Th$_{2}$B$_{2}$C$_{3}$ (space group Pnnm)
functional: r²SCAN+SOC
remark: The undoped crystal's own electrons and holes change the coefficient by 10 μV/K or more up to 10²¹ per cm³ at 300 K, up to 10²¹ at 600 K and up to 10²¹ at 900 K, and the second set's often at heavier doping and lower temperature too. Those values, of which some even have their sign reversed, hang on the overlap, and on giving electrons and holes the same relaxation time. r2SCAN can close a real gap. HSE06 gives these bands no gap
undoped electrical conductivity over relaxation time along the c axis at 300 K: 140 ×10¹⁸ per Ω m s
undoped electrical conductivity over relaxation time along the c axis at 600 K: 140 ×10¹⁸ per Ω m s
undoped electrical conductivity over relaxation time along the c axis at 900 K: 150 ×10¹⁸ per Ω m s

arsenopyrite-type RuSbS
functional: r²SCAN+SOC
remark: The undoped crystal's own electrons and holes change the coefficient by 10 μV/K or more up to 10¹⁹ per cm³ at 900 K, and the second set's often at heavier doping and lower temperature too. Those values hang on the gap, and on giving electrons and holes the same relaxation time. r2SCAN usually makes a gap too narrow. HSE06 gives these bands a gap of 1.49 eV
intrinsic σ/τ along the most conductive axis at 600 K: 0.00047 ×10¹⁸ per Ω m s
intrinsic σ/τ along the most conductive axis at 900 K: 0.029 ×10¹⁸ per Ω m s
σ/τ (no doping, second principal direction, T = 600 K): 0.00044 ×10¹⁸ per Ω m s
σ/τ (no doping, second principal direction, T = 900 K): 0.027 ×10¹⁸ per Ω m s
σ$_{3}$/τ (undoped, 600 K): 0.00037 ×10¹⁸ per Ω m s
σ$_{3}$/τ (undoped, 900 K): 0.020 ×10¹⁸ per Ω m s